Calculated properties

1. fluorinated m-HfO$_2$($\bar{1}$11), F areal density 18.3 × 10¹⁴ cm⁻², reaction Hf(THF)* + 4 F* → Hf vacancy + HfF4(THF)(g) at a top Hf atom (originally bonded to 6 F; already out on the surface, 6.3 Å from its lattice site), rebuilt surface geometry, in-plane cell area 1.31 nm²: HSE06-D3(BJ)//r2SCAN+rVV10 (remark: not checked against measurements; a state may be metastable; the surface has many rebuilt forms, and lower ones may exist; the surface is metastable, as it has a lower form) desorption energy (E$_{des}$) of the etch product 3.09 eV
2. PtS$_2$-supported PtSSe layer (S-Pt-Se upward) in AbC AcB registry, sites labeled bottom to top, uppercase for anions and lowercase for cations, strained to the same lattice parameter: r2SCAN+rVV10 (remark: not checked against measurements) valence band edge vs. the vacuum level above the top surface (at 0.25 of the way along Γ→K) -5.301 eV, VBM weight on layer 1 from the bottom 47 %, VBM weight on layer 2 from the bottom 53 %, conduction band minimum at 0.75 of the way along Γ–K relative to the top vacuum level -4.213 eV, layer 1 character of the conduction-band minimum (bottom layer = 1) 12 %, layer 2 character of the conduction-band minimum (bottom layer = 1) 88 %
3. monoclinic HfO$_2$ (P2$_1$/c, no. 14), Sr$_\text{Hf}$–Ta$_\text{Hf}$, ground-state configuration in each charge state: r²SCAN (remark: the supercell may bias an open shell's anisotropy; not checked against measurements) lowest principal elastic dipole moment at charge -2 and E$_F$ = E$_v$ (positive sign: defect expands the lattice) 10.3 eV, middle of the three eigenvalues of the elastic dipole P, charge state q = -2, Fermi level pinned at the VBM, P > 0 for expansion 14.8 eV, P$_{max}$(q = -2, E$_F$ = E$_{VBM}$), largest eigenvalue of the elastic dipole tensor (positive = expansion) 23.6 eV
4. otherwise H-covered Si(001)-2×1, band of the Si-Cl stretch of Cl bonded to Si (one mode per cell) at the reacting site after the step BCl3(g) → BCl2* + Cl* (at the two atoms of one dimer (bare Si and bare Si)), 2.4 nm² cell: r2SCAN+rVV10 (remark: the product may have lower forms) mean length of the bonds involved in the stretch 2.082 Å, interatomic force constant along the bond axis, from the Cartesian Hessian 13.2 eV/Å²